Simulation summary

1. HfZrO4 (P-4m2): PET-MAD-S 1.6 (machine-learned potential) volume per atom 11 Å³ per atom